An O atom (of a hydroxyl; neighbours Zn at 1.99 Å (which has 5 O), Ga at 2.01 Å (5 O), Zn at 2.25 Å (4 O); H at 0.989 Å; 0.99 Å from the defect) at interstitial H (charge +1; as a hydroxyl; nearest metals Ga at 2.5 Å, Zn at 2.5 Å, Zn at 2.7 Å, Ga at 2.7 Å and Ga at 2.8 Å) in InGaZnO4 with an amorphous structure was studied in r2SCAN with half a core hole (remark: such values missed their lab check; a learned potential made the glass; includes a lasting rearrangement of the glass), where its shift of the onset of the O K-edge absorption (relative to the same atom without the defect) equals 1.84 eV and its shift of the centroid of the O K-edge absorption (relative to the same atom without the defect) equals 1.34 eV.